Relaxed structures from a DFT study of interstitial O in amorphous Ga-Zn oxide (Ga:Zn = 5:1)

They can include metastable forms and reference structures, such as a clean host or a free molecule. Learned potentials proposed many of the starting structures, and made any amorphous part.

A periodic cell (Ga60O103Zn12), relaxed in r2SCAN:
175
Lattice="12.8269 0 0 0 12.8269 0 0 0 12.8269" pbc="T T T"
O 10.478 3.552 0.11
O 5.371 6.01 0.153
O 2.443 8.721 0.222
Ga 5.038 12.765 0.167
Ga 1.55 4.125 0.303
O 8.133 5.072 0.276
O 10.36 8.82 0.444
Ga 8.494 9.163 0.514
O 6.674 2.721 0.743
Ga 6.343 4.544 0.685
Ga 3.85 9.816 0.712
O 0.029 10.424 0.833
Ga 1.316 11.84 0.865
O 11.276 1.033 0.974
O 12.605 4.926 0.986
O 3.633 0.711 1.123
O 12.786 7.7 1.103
O 2.272 5.593 1.333
Ga 5.748 7.641 1.298
Ga 11.001 10.383 1.292
Ga 3.517 2.462 1.439
Ga 0.167 1.817 1.455
O 6.19 12.447 1.543
Ga 1.208 9.103 1.563
O 7.462 8.159 1.779
O 2.474 10.772 1.79
O 9.197 10.403 1.903
O 1.776 2.944 2.001
Ga 8.737 4.543 1.952
Zn 7.036 1.281 2.101
Ga 0.75 6.374 2.069
O 4.924 9.425 2.191
O 0.862 0.212 2.257
O 4.537 3.801 2.33
Ga 11.593 4.459 2.439
Ga 10.278 1.411 2.472
O 6.992 4.887 2.53
Ga 3.623 5.47 2.527
O 10.127 5.608 2.546
O 8.732 0.412 2.609
O 4.806 6.804 2.659
O 11.956 2.734 2.815
O 9.242 2.981 2.856
Zn 5.563 11.21 2.878
O 1.629 7.878 3.016
O 11.658 10.651 3.124
Ga 8.646 11.561 3.222
O 12.57 5.667 3.531
Ga 7.733 8.755 3.518
Ga 12.564 12.176 3.548
Ga 5.922 3.87 3.653
Zn 2.716 12.73 3.651
O 6.744 2.261 3.78
Zn 4.65 8.391 3.818
O 7.19 10.544 3.775
O 11.287 0.61 3.869
Ga 10.678 6.786 3.935
Zn 1.918 3.391 3.982
O 9.443 8.238 4.007
O 2.903 5.12 4.223
O 11.912 8.15 4.218
O 4.258 11.712 4.206
O 2.964 1.778 4.366
Ga 10.731 9.629 4.472
Ga 8.488 2.458 4.594
O 6.461 8.05 4.638
Ga 0.833 7.769 4.689
O 9.532 11.042 4.769
O 1.084 12.132 4.785
Ga 11.89 2.111 4.854
O 0.363 3.411 5.115
O 5.487 4.775 5.259
O 3.627 7.736 5.27
O 8.944 0.792 5.366
O 10.281 2.911 5.36
O 7.684 0.05 5.502
O 10.671 5.706 5.463
Ga 3.925 5.913 5.548
Ga 12.461 5.018 5.732
O 1.362 9.198 5.787
Ga 4.825 11.75 5.939
O 0.769 6.456 6.025
Ga 3.476 1.72 6.101
O 7.587 3.04 6.148
Ga 8.139 11.031 6.074
O 11.219 9.75 6.327
O 4.953 0.717 6.441
O 12.067 0.93 6.371
Ga 7.006 7.945 6.373
Ga 3.099 9.002 6.531
Ga 0.78 12.791 6.479
Ga 6.83 4.603 6.64
O 7.744 6.221 6.576
O 8.408 9.137 6.606
O 6.375 11.012 6.667
Zn 10.32 0.175 6.765
Zn 6.776 1.313 6.785
Ga 9.583 5.931 6.995
Ga 0.095 9.8 6.961
O 3.876 10.551 6.972
O 2.218 0.813 7.154
Ga 10.309 3.093 7.192
O 3.228 3.066 7.367
O 11.917 4.089 7.37
O 4.077 5.94 7.387
O 5.673 8.382 7.542
Ga 10.016 8.864 7.478
O 9.21 11.64 7.508
O 0.639 11.393 7.679
O 9.217 4.376 7.904
Zn 1.092 7.162 7.86
O 10.397 7.186 7.922
O 2.801 8.121 8.116
O 10.021 1.59 8.174
Ga 4.162 4.333 8.228
O 6.049 4.257 8.311
Ga 5.703 10.224 8.268
O 0.026 8.729 8.424
O 7.05 1.055 8.657
Ga 4.467 7.539 8.699
Ga 2.363 1.784 8.765
O 1.021 5.59 8.904
Ga 12.697 4.165 9.027
O 10.117 9.583 9.221
Ga 8.838 10.951 9.159
O 7.277 10.075 9.315
O 4.847 11.641 9.271
Ga 8.711 1.168 9.376
Ga 1.118 11.51 9.493
Zn 5.478 0.566 9.634
O 1.009 2.818 9.612
O 1.48 0.424 9.801
O 3.938 1.81 9.792
Zn 9.505 4.149 9.848
Ga 11.826 9.306 9.829
O 4.886 9.083 9.942
O 3.533 4.483 9.966
Ga 6.529 4.998 9.967
O 5.457 6.52 10
O 12.278 11.079 10.205
O 11.371 4.131 10.288
O 8.227 5.522 10.297
O 2.199 10.308 10.339
O 9.012 12.371 10.309
Ga 2.063 5.547 10.39
Ga 3.994 10.624 10.505
O 8.656 2.523 10.666
O 2.919 7.098 10.849
O 11.475 1.071 11.027
Ga 0.509 1.552 11.004
Ga 4.227 3.106 11.049
Zn 6.784 9.214 10.996
O 12.58 8.316 11.147
O 6.012 3.686 11.207
Zn 1.695 8.622 11.263
O 5.881 0.85 11.601
O 0.863 5.037 11.637
Ga 4.616 7.064 11.585
Ga 11.844 12.149 11.641
Ga 7.235 2.128 11.898
Ga 8.762 6.311 11.878
O 8.002 7.947 11.937
O 10.637 6.247 12.023
Ga 11.716 4.662 12.067
Ga 8.737 12.013 12.166
O 0.707 12.683 12.22
Ga 10.322 1.856 12.316
O 7.706 10.535 12.308
O 4.265 11.186 12.29
O 0.56 2.544 12.587
O 3.325 3.377 12.619
Ga 11.594 7.71 12.566
O 5.171 8.539 12.563
O 10.489 11.479 12.612
O 8.663 0.963 12.669

A periodic cell (Ga60O103Zn12), relaxed in HSE06:
175
Lattice="12.8269 0 0 0 12.8269 0 0 0 12.8269" pbc="T T T"
O 10.488 3.538 0.082
O 5.389 6.01 0.142
O 2.444 8.732 0.217
Ga 5.039 12.765 0.155
Ga 1.535 4.124 0.31
O 8.158 5.086 0.292
O 10.368 8.827 0.443
Ga 8.503 9.168 0.51
Ga 6.371 4.547 0.65
O 6.699 2.727 0.731
Ga 3.854 9.815 0.704
O 0.031 10.429 0.859
Ga 1.317 11.844 0.884
O 11.286 1.029 1.008
O 12.598 4.928 0.981
O 3.63 0.734 1.062
O 12.8 7.704 1.081
O 2.26 5.584 1.346
Ga 5.751 7.639 1.288
Ga 11.004 10.386 1.293
Ga 3.504 2.468 1.423
Ga 0.172 1.821 1.482
Ga 1.218 9.107 1.558
O 6.163 12.466 1.551
O 7.459 8.17 1.768
O 2.477 10.766 1.779
O 9.203 10.403 1.896
O 1.774 2.94 2.013
Ga 8.728 4.549 1.976
Zn 7.037 1.286 2.105
Ga 0.747 6.387 2.061
O 4.922 9.424 2.181
O 0.858 0.209 2.273
O 4.518 3.785 2.343
Ga 11.603 4.472 2.442
Ga 10.276 1.42 2.492
O 6.978 4.88 2.514
Ga 3.621 5.46 2.523
O 8.738 0.408 2.598
O 10.124 5.596 2.567
O 4.799 6.799 2.636
O 11.947 2.749 2.817
O 9.233 2.981 2.869
Zn 5.552 11.207 2.874
O 1.612 7.888 3.015
O 11.642 10.669 3.13
Ga 8.645 11.559 3.209
O 12.566 5.694 3.516
Ga 7.739 8.76 3.505
Ga 5.916 3.87 3.641
Ga 12.553 12.185 3.558
Zn 2.698 12.722 3.719
O 6.745 2.272 3.781
Zn 4.669 8.375 3.807
O 7.19 10.545 3.752
O 11.295 0.63 3.88
Ga 10.681 6.788 3.94
Zn 1.923 3.393 3.996
O 9.445 8.24 3.995
O 2.915 5.12 4.223
O 11.904 8.158 4.218
O 4.255 11.707 4.215
O 2.937 1.77 4.407
Ga 10.724 9.633 4.466
Ga 8.48 2.462 4.606
O 6.479 8.05 4.63
Ga 0.818 7.77 4.685
O 9.518 11.037 4.759
O 1.058 12.131 4.809
Ga 11.88 2.126 4.869
O 0.345 3.432 5.105
O 5.496 4.78 5.247
O 3.646 7.734 5.269
O 8.925 0.787 5.36
O 10.27 2.914 5.375
O 7.696 0.057 5.504
O 10.675 5.714 5.47
Ga 3.938 5.914 5.539
Ga 12.453 5.021 5.754
O 1.365 9.184 5.793
Ga 4.827 11.737 5.943
O 0.757 6.459 6.02
Ga 3.464 1.709 6.131
Ga 8.14 11.034 6.07
O 7.573 3.041 6.152
O 11.225 9.755 6.317
O 4.938 0.702 6.437
O 12.062 0.943 6.378
Ga 7.018 7.946 6.364
Ga 3.102 8.988 6.528
Ga 0.765 12.801 6.499
Ga 6.822 4.606 6.637
O 7.742 6.218 6.569
O 8.413 9.138 6.596
O 6.379 11.006 6.659
Zn 10.305 0.195 6.768
Zn 6.757 1.309 6.778
Ga 9.576 5.937 6.994
Ga 0.099 9.803 6.954
O 3.889 10.528 6.965
O 2.199 0.821 7.18
Ga 10.308 3.101 7.202
O 3.243 3.05 7.395
O 11.923 4.079 7.378
O 4.085 5.931 7.373
O 5.694 8.377 7.542
Ga 10.02 8.877 7.466
O 9.216 11.633 7.495
O 0.639 11.391 7.682
O 9.224 4.387 7.903
Zn 1.095 7.154 7.859
O 10.379 7.2 7.912
O 2.816 8.1 8.109
O 10 1.6 8.174
Ga 4.161 4.341 8.23
O 6.046 4.268 8.312
Ga 5.716 10.22 8.263
O 0.024 8.727 8.409
O 7.036 1.02 8.641
Ga 4.486 7.54 8.689
Ga 2.363 1.784 8.791
O 1.011 5.588 8.915
Ga 12.696 4.158 9.038
Ga 8.844 10.954 9.145
O 10.13 9.596 9.205
O 7.289 10.074 9.305
O 4.856 11.626 9.269
Ga 8.685 1.168 9.365
Ga 1.129 11.508 9.493
Zn 5.471 0.559 9.645
O 0.997 2.805 9.623
O 1.483 0.418 9.818
O 3.929 1.807 9.826
Ga 11.832 9.305 9.813
Zn 9.49 4.144 9.852
O 4.898 9.073 9.939
O 3.517 4.482 9.958
Ga 6.523 4.997 9.972
O 5.44 6.51 9.996
O 12.294 11.069 10.204
O 11.362 4.144 10.281
O 8.216 5.521 10.314
O 2.213 10.305 10.324
O 9.014 12.371 10.29
Ga 2.053 5.545 10.397
Ga 4.006 10.611 10.501
O 8.586 2.534 10.619
O 2.908 7.084 10.874
O 11.492 1.057 11.045
Ga 0.519 1.541 11.024
Zn 6.808 9.214 10.986
Ga 4.214 3.126 11.055
O 12.573 8.325 11.139
O 5.991 3.707 11.223
Zn 1.694 8.625 11.262
O 5.911 0.833 11.6
O 0.853 5.015 11.634
Ga 4.612 7.061 11.581
Ga 11.867 12.132 11.639
Ga 7.247 2.117 11.895
Ga 8.771 6.315 11.88
O 8.018 7.951 11.936
O 10.642 6.254 12.024
Ga 11.709 4.665 12.059
Ga 8.761 12.013 12.143
O 0.718 12.666 12.228
O 7.731 10.54 12.299
O 4.28 11.176 12.282
Ga 10.366 1.829 12.35
O 8.695 0.964 12.636
O 0.571 2.524 12.609
O 3.311 3.399 12.62
Ga 11.596 7.719 12.56
O 5.165 8.529 12.561
O 10.506 11.484 12.61

A periodic cell (Ga60O103Zn12, charge -1, net moment 1 μB), relaxed in r2SCAN:
175
Lattice="12.8269 0 0 0 12.8269 0 0 0 12.8269" pbc="T T T"
O 5.397 6.062 0.126
Ga 5.148 12.749 0.184
Ga 1.51 4.066 0.289
O 2.413 8.85 0.311
O 8.008 5.169 0.422
Ga 8.464 9.183 0.496
O 10.309 8.827 0.599
O 6.638 2.756 0.696
Ga 3.872 9.897 0.786
Ga 1.255 11.74 0.801
O 11.246 1.069 0.934
Ga 6.208 4.568 0.911
O 0.065 10.293 0.901
O 12.502 4.79 0.999
O 12.711 7.523 1.078
O 3.902 0.787 1.315
O 2.19 5.558 1.311
Ga 5.774 7.652 1.289
Ga 10.995 10.442 1.284
Ga 0.207 1.771 1.443
Ga 3.593 2.548 1.358
O 6.419 12.434 1.465
Ga 1.078 8.868 1.559
O 2.677 11.101 1.744
O 7.467 8.276 1.822
O 9.172 10.771 1.754
Zn 7.132 1.345 1.98
O 1.856 2.902 1.981
O 4.593 3.964 2.121
Ga 8.604 4.776 2.127
Ga 0.609 6.167 2.089
O 0.778 0.126 2.166
O 4.982 9.519 2.237
Ga 11.314 4.336 2.371
O 10.063 5.861 2.449
Ga 10.41 1.561 2.491
Ga 3.574 5.569 2.488
O 9.64 3.305 2.565
O 4.767 6.897 2.629
O 6.883 4.824 2.726
O 12.086 2.682 2.823
Zn 5.789 11.23 2.824
O 8.8 0.724 3.018
O 1.568 7.75 2.998
O 11.616 10.642 3.084
Zn 3.071 12.62 3.063
Ga 8.833 11.716 3.274
O 12.41 5.533 3.542
Ga 7.777 8.868 3.565
Ga 12.601 12.135 3.555
O 6.806 2.215 3.696
Ga 5.693 3.674 3.824
Zn 4.686 8.466 3.823
O 11.319 0.568 3.863
Ga 10.672 6.816 3.916
O 7.372 10.694 3.852
Zn 2.059 3.305 3.993
O 9.488 8.354 3.998
O 4.452 11.715 4.101
O 2.848 5.266 4.169
O 11.944 8.138 4.233
O 2.518 1.216 4.338
O 4.034 2.882 4.533
Ga 10.808 9.66 4.508
Ga 8.341 1.92 4.739
Ga 0.857 7.723 4.707
O 6.492 8.17 4.651
O 9.689 11.165 4.825
Ga 11.95 2.034 4.883
O 0.911 11.785 4.888
O 0.429 3.346 5.106
O 10.148 2.575 5.312
O 5.554 4.912 5.288
O 3.696 7.771 5.271
O 10.604 5.652 5.4
Ga 3.956 5.932 5.507
Ga 12.451 4.976 5.586
O 8.289 0.376 5.798
O 1.409 9.111 5.825
Ga 4.897 11.801 5.838
Ga 3.537 1.743 5.95
O 0.748 6.399 6.006
O 7.538 2.962 6.15
Ga 8.259 11.186 6.086
O 5.002 0.724 6.4
O 12.093 0.875 6.401
Ga 7.056 7.98 6.376
O 11.276 9.74 6.352
Ga 0.838 12.735 6.434
Ga 3.153 9.015 6.531
Ga 6.888 4.59 6.616
O 7.762 6.256 6.575
O 8.436 9.201 6.582
O 6.496 11.196 6.637
Zn 10.289 0.192 6.756
Zn 6.813 1.226 6.901
O 4.038 10.535 6.875
Ga 9.6 5.943 6.964
Ga 0.158 9.812 6.965
O 2.27 0.806 7.062
Ga 10.19 3.079 7.104
O 11.834 4.046 7.236
O 3.223 3.035 7.359
O 4.023 5.975 7.369
Ga 10.023 8.9 7.481
O 5.733 8.435 7.575
O 9.343 11.554 7.59
O 0.811 11.349 7.688
Zn 1.146 7.153 7.821
O 9.155 4.386 7.856
O 10.427 7.205 7.862
O 2.848 8.171 8.139
Ga 5.772 10.311 8.139
O 9.958 1.6 8.152
Ga 4.142 4.344 8.16
O 6.033 4.283 8.261
O 0.064 8.704 8.424
Ga 2.367 1.78 8.662
Ga 4.511 7.523 8.666
O 7.037 0.937 8.757
Ga 12.676 4.151 8.875
O 1.007 5.587 8.874
Ga 8.869 10.914 9.231
O 10.099 9.497 9.284
O 7.266 10.085 9.288
O 4.846 11.532 9.27
Ga 8.719 1.105 9.403
O 0.973 2.808 9.513
Ga 1.182 11.489 9.508
Zn 5.42 0.492 9.672
O 1.479 0.427 9.752
O 3.901 1.737 9.769
Zn 9.49 4.119 9.828
Ga 11.845 9.271 9.809
O 3.49 4.464 9.905
Ga 6.497 4.966 9.941
O 5.411 6.466 9.981
O 11.367 4.237 10.137
O 4.872 8.913 10.136
O 12.285 11.064 10.088
O 8.193 5.456 10.342
Ga 2.031 5.519 10.381
O 2.231 10.287 10.405
O 9.063 12.342 10.371
Ga 4.045 10.529 10.552
O 8.666 2.473 10.67
Ga 0.508 1.557 10.924
Zn 6.806 9.181 10.948
O 11.475 1.08 10.963
Ga 4.197 3.084 10.959
O 2.843 7.057 10.966
O 5.986 3.589 11.074
O 12.536 8.372 11.226
Zn 1.677 8.611 11.326
Ga 4.614 7.174 11.544
Ga 11.826 12.149 11.494
O 5.899 0.831 11.595
O 0.817 4.992 11.629
Ga 7.194 2.179 11.854
Ga 11.705 4.696 11.95
Ga 8.686 6.25 11.933
O 10.574 6.266 11.986
O 7.979 7.93 11.951
O 0.69 12.564 12.134
O 7.726 10.513 12.243
Ga 10.297 1.848 12.269
O 4.338 11.207 12.293
Ga 8.764 12.001 12.262
O 3.292 3.348 12.525
O 10.557 11.424 12.526
O 0.632 2.441 12.562
Ga 11.481 7.719 12.586
O 8.648 0.954 12.748
O 10.443 3.581 12.66
O 5.119 8.587 12.655

A periodic cell (Ga60O103Zn12, charge -1, net moment 1 μB), relaxed in HSE06:
175
Lattice="12.8269 0 0 0 12.8269 0 0 0 12.8269" pbc="T T T"
O 5.408 6.059 0.123
Ga 5.153 12.748 0.179
Ga 1.496 4.058 0.291
O 2.402 8.874 0.314
O 8.015 5.193 0.439
Ga 8.471 9.192 0.495
O 10.318 8.836 0.574
O 6.658 2.767 0.689
Ga 3.872 9.9 0.785
Ga 1.248 11.736 0.83
Ga 6.221 4.572 0.916
O 0.066 10.289 0.935
O 11.25 1.082 0.958
O 12.486 4.779 0.997
O 12.715 7.509 1.053
O 3.923 0.809 1.309
O 2.177 5.54 1.325
Ga 5.776 7.652 1.279
Ga 10.992 10.439 1.288
Ga 3.586 2.561 1.355
Ga 0.209 1.769 1.464
O 6.412 12.443 1.466
Ga 1.069 8.85 1.552
O 2.699 11.128 1.731
O 7.463 8.286 1.813
O 9.172 10.739 1.766
Zn 7.129 1.35 1.983
O 1.854 2.896 1.986
O 4.591 3.963 2.122
Ga 8.604 4.779 2.137
Ga 0.598 6.162 2.082
O 0.764 0.119 2.189
O 4.978 9.518 2.233
Ga 11.317 4.341 2.386
Ga 10.411 1.569 2.51
O 9.651 3.312 2.546
Ga 3.574 5.567 2.484
O 10.059 5.856 2.477
O 4.767 6.893 2.611
O 6.883 4.81 2.727
O 12.086 2.689 2.835
Zn 5.804 11.214 2.816
O 8.804 0.719 3.013
O 1.547 7.744 2.994
Zn 3.135 12.638 3.03
O 11.594 10.661 3.085
Ga 8.835 11.713 3.267
O 12.41 5.538 3.538
Ga 7.788 8.868 3.555
Ga 12.586 12.137 3.578
O 6.813 2.222 3.701
Ga 5.681 3.665 3.827
Zn 4.713 8.446 3.818
O 7.38 10.687 3.844
O 11.32 0.587 3.878
Ga 10.671 6.821 3.926
Zn 2.06 3.325 3.997
O 9.492 8.356 3.998
O 4.477 11.725 4.096
O 2.868 5.266 4.169
O 11.941 8.144 4.222
O 2.534 1.204 4.339
O 4.018 2.851 4.524
Ga 10.805 9.665 4.502
O 6.516 8.164 4.648
Ga 0.845 7.727 4.704
Ga 8.332 1.925 4.754
O 9.68 11.163 4.818
Ga 11.94 2.051 4.895
O 0.817 11.748 4.957
O 0.421 3.358 5.103
O 10.135 2.589 5.317
O 5.555 4.901 5.285
O 3.719 7.767 5.272
O 10.614 5.665 5.411
Ga 3.97 5.931 5.505
Ga 12.45 4.982 5.595
O 8.287 0.378 5.794
O 1.421 9.097 5.829
Ga 4.9 11.793 5.832
Ga 3.537 1.743 5.964
O 0.743 6.404 5.999
Ga 8.263 11.179 6.079
O 7.521 2.96 6.158
O 11.285 9.736 6.337
O 4.988 0.71 6.404
O 12.077 0.907 6.415
Ga 7.07 7.978 6.373
Ga 3.163 9.001 6.529
Ga 0.806 12.751 6.464
Ga 6.881 4.59 6.617
O 7.761 6.25 6.572
O 8.444 9.198 6.579
O 6.501 11.19 6.624
Zn 10.268 0.209 6.753
Zn 6.802 1.218 6.899
Ga 0.17 9.842 6.938
O 4.052 10.519 6.86
Ga 9.596 5.943 6.968
O 2.241 0.834 7.063
Ga 10.199 3.083 7.112
O 11.842 4.043 7.238
O 3.242 3.027 7.374
O 4.032 5.97 7.362
Ga 10.036 8.905 7.469
O 5.751 8.433 7.578
O 9.349 11.549 7.572
O 0.802 11.362 7.71
Zn 1.141 7.16 7.819
O 9.166 4.389 7.855
O 10.409 7.212 7.86
O 2.866 8.159 8.135
Ga 5.787 10.312 8.13
O 9.939 1.608 8.152
Ga 4.142 4.35 8.166
O 6.031 4.293 8.265
O 0.065 8.723 8.394
O 7.027 0.899 8.747
Ga 2.362 1.785 8.672
Ga 4.528 7.524 8.662
Ga 12.677 4.158 8.878
O 1.003 5.596 8.884
Ga 8.881 10.916 9.21
O 10.118 9.512 9.264
O 7.282 10.087 9.273
O 4.859 11.514 9.269
Ga 8.698 1.108 9.395
O 0.96 2.803 9.512
Ga 1.19 11.494 9.524
Zn 5.409 0.487 9.677
O 1.478 0.431 9.77
O 3.889 1.737 9.784
Zn 9.483 4.118 9.838
Ga 11.859 9.276 9.789
O 3.473 4.462 9.902
Ga 6.492 4.963 9.948
O 5.397 6.456 9.981
O 11.365 4.261 10.126
O 4.889 8.901 10.144
O 12.302 11.056 10.11
O 9.071 12.34 10.347
Ga 2.023 5.523 10.389
O 8.181 5.457 10.357
O 2.25 10.288 10.396
O 8.61 2.484 10.631
Ga 4.062 10.516 10.552
Ga 0.508 1.561 10.931
Zn 6.836 9.181 10.93
O 11.487 1.068 10.982
Ga 4.182 3.092 10.96
O 2.837 7.05 10.987
O 5.965 3.593 11.075
O 12.536 8.372 11.208
Zn 1.682 8.619 11.326
Ga 4.612 7.171 11.544
Ga 11.846 12.141 11.511
O 5.902 0.832 11.597
O 0.81 4.977 11.631
Ga 7.188 2.184 11.846
Ga 11.696 4.698 11.941
Ga 8.686 6.255 11.937
O 10.573 6.269 11.988
O 7.987 7.935 11.953
O 7.749 10.519 12.233
Ga 8.779 12.005 12.224
O 0.701 12.549 12.155
Ga 10.32 1.831 12.293
O 4.356 11.201 12.29
O 3.278 3.348 12.525
O 10.565 11.447 12.545
O 0.634 2.425 12.576
O 10.426 3.574 12.605
Ga 11.484 7.724 12.567
O 8.664 0.953 12.71
O 5.096 8.575 12.661

A periodic cell (Ga60O103Zn12, charge -2), relaxed in r2SCAN:
175
Lattice="12.8269 0 0 0 12.8269 0 0 0 12.8269" pbc="T T T"
O 5.388 6.064 0.122
Ga 5.112 12.769 0.203
Ga 1.499 4.051 0.29
O 2.393 8.878 0.285
O 8.003 5.173 0.432
O 10.295 8.82 0.543
Ga 8.438 9.186 0.469
O 6.651 2.754 0.703
Ga 3.854 9.899 0.809
Ga 6.195 4.565 0.918
O 0.046 10.273 0.9
Ga 1.246 11.715 0.874
O 11.26 1.047 0.979
O 12.471 4.768 0.993
O 12.721 7.501 0.983
Ga 10.966 10.435 1.23
O 2.162 5.516 1.339
Ga 5.757 7.635 1.285
O 3.857 0.765 1.361
Ga 3.573 2.53 1.411
Ga 0.225 1.735 1.505
Ga 1.061 8.845 1.531
O 6.4 12.458 1.465
O 9.128 10.796 1.653
O 7.455 8.256 1.796
O 2.657 11.069 1.815
Zn 7.109 1.359 2.006
O 1.837 2.844 2.045
O 4.573 3.971 2.104
Ga 0.568 6.162 2.059
Ga 8.568 4.766 2.151
O 0.748 0.065 2.277
O 4.961 9.517 2.258
Ga 11.292 4.326 2.382
Ga 10.412 1.547 2.534
O 9.633 3.295 2.543
Ga 3.56 5.566 2.505
O 10.035 5.847 2.457
O 4.744 6.902 2.631
O 6.846 4.82 2.733
Zn 5.719 11.258 2.806
O 12.071 2.674 2.851
O 8.791 0.713 2.99
O 1.529 7.723 2.97
O 11.505 10.623 3.025
Ga 8.761 11.698 3.208
Zn 2.952 12.632 3.201
O 12.383 5.541 3.524
Ga 7.747 8.857 3.542
Ga 12.501 12.054 3.614
O 6.816 2.247 3.707
O 7.314 10.664 3.743
Zn 4.707 8.464 3.842
O 11.314 0.568 3.918
Ga 5.599 3.618 3.858
Ga 10.658 6.811 3.909
O 9.456 8.334 3.977
Zn 2.094 3.312 4.054
O 4.419 11.734 4.117
O 2.879 5.261 4.201
O 11.925 8.146 4.201
O 3.974 2.709 4.383
Ga 10.746 9.654 4.483
O 2.129 0.832 4.72
Ga 8.34 1.906 4.748
Ga 0.832 7.719 4.693
O 6.512 8.15 4.674
O 9.62 11.156 4.757
Ga 11.99 2.038 4.9
O 0.441 3.385 5.096
O 0.446 11.419 5.115
O 10.164 2.552 5.311
O 5.547 4.862 5.32
O 3.756 7.76 5.302
O 10.59 5.655 5.401
Ga 3.989 5.929 5.534
Ga 12.438 4.985 5.595
O 8.071 0.36 5.699
O 1.467 9.057 5.808
Ga 4.95 11.807 5.836
Ga 3.491 1.691 5.902
O 0.725 6.408 6
Ga 8.322 11.333 6.104
O 7.601 2.98 6.18
Ga 1.118 12.822 6.201
O 5.015 0.739 6.348
O 11.246 9.746 6.297
O 12.315 0.946 6.424
Ga 7.109 8.02 6.397
Ga 6.898 4.595 6.628
O 7.774 6.266 6.605
Ga 3.177 8.999 6.553
O 8.491 9.226 6.626
O 6.54 11.154 6.617
Ga 0.187 10.064 6.695
Zn 6.778 1.271 6.889
O 4.079 10.525 6.868
Ga 9.608 5.931 6.986
Zn 10.773 0.11 7.114
Ga 10.161 3.068 7.087
O 2.458 0.709 7.236
O 11.82 4.048 7.228
O 3.183 3.071 7.297
O 4.065 5.969 7.394
Ga 10.098 8.858 7.461
O 5.767 8.432 7.598
O 0.879 11.477 7.624
O 9.439 11.683 7.59
Zn 1.064 7.26 7.804
O 9.165 4.379 7.88
O 10.481 7.169 7.883
Ga 5.794 10.315 8.127
O 10.023 1.604 8.186
Ga 4.139 4.315 8.158
O 2.868 8.164 8.163
O 0.074 8.883 8.238
O 6.038 4.261 8.276
O 7.036 0.903 8.728
Ga 2.393 1.807 8.69
Ga 4.53 7.499 8.652
Ga 12.677 4.183 8.857
O 0.969 5.661 8.868
O 10.158 9.529 9.24
O 7.316 10.101 9.243
Ga 8.921 10.921 9.189
O 4.889 11.53 9.286
Ga 8.709 1.102 9.377
Ga 1.254 11.558 9.413
O 0.971 2.834 9.508
Zn 5.419 0.51 9.673
O 3.962 1.822 9.74
Ga 11.937 9.363 9.695
O 1.56 0.467 9.865
Zn 9.496 4.104 9.854
O 3.466 4.483 9.904
Ga 6.501 4.963 9.95
O 5.418 6.467 9.988
O 12.347 11.149 10.031
O 11.376 4.25 10.13
O 4.905 8.917 10.161
O 8.197 5.457 10.345
O 9.078 12.344 10.341
Ga 2.011 5.557 10.364
O 2.254 10.328 10.36
O 8.594 2.483 10.614
Ga 4.067 10.537 10.565
Ga 0.527 1.598 10.945
Zn 6.843 9.183 10.887
O 11.509 1.081 10.982
Ga 4.19 3.127 10.987
O 2.838 7.078 10.971
O 5.974 3.627 11.122
O 12.55 8.418 11.133
Zn 1.694 8.661 11.285
Ga 4.616 7.203 11.535
Ga 11.899 12.148 11.497
O 5.873 0.846 11.608
O 0.82 4.986 11.628
Ga 7.193 2.177 11.857
Ga 11.698 4.696 11.946
Ga 8.683 6.246 11.94
O 7.964 7.924 11.928
O 10.576 6.272 11.968
O 7.723 10.512 12.187
Ga 8.782 11.987 12.229
O 0.704 12.581 12.234
Ga 10.34 1.814 12.31
O 4.313 11.219 12.317
Ga 11.489 7.755 12.492
O 10.584 11.419 12.469
O 0.614 2.437 12.607
O 3.265 3.312 12.553
O 10.415 3.567 12.601
O 8.672 0.944 12.706
O 5.084 8.592 12.683
